PBEsol at r2SCAN's lattice run on ZB indium monophosphide, P-site O, tetrahedral T_d center with net charge +1 finished: average O–In bond length (4 bonds of the defect O, 64-site supercell, single k-point) = 2.367 Å